PBEsol ΔSCF on r2SCAN geometries predicts that Zn at the Sn position paired with Ta at the Sn position in rutile stannic oxide (charge -1, atom: Ta with 6 O at 1.88 to 2.10 Å, part of the defect) (remark: such values missed their lab check, which had only other elements; the frozen core may make Ta's shifts 10 to 20% too large) has a ΔEB(Ta 4f) relative to Ta_Sn (q = +1) of -1.13 eV.